DFT results

MnPt6Si (space group P4/mmm, #123) by GGA-PBE (remark: not the ground state; doubtful) → largest single-site spin moment (m_max) 3.851 μB
AgCrSeTe (space group R3m) by DFT-LDA → largest single-site spin moment (m_max) 2.799 μB, arithmetic mean of the Voigt and Reuss shear moduli 24.71 GPa, Hill-averaged Young's modulus 66.60 GPa, single-crystal elastic constant C11 95.78 GPa, single-crystal elastic constant C12 43.96 GPa, single-crystal elastic constant C13 61.57 GPa
BaLu2V2O7 (space group Imm2, #44) by PBE+U → largest single-site spin moment (m_max) 1.840 μB
MnTe (space group I-4m2, #119), 6 GPa by HSE06 hybrid DFT → largest single-site spin moment (m_max) 4.298 μB; vs experiment: MnTe (NiAs type, P63/mmc) at ambient pressure: ordered moment = 5 μB (for Mn)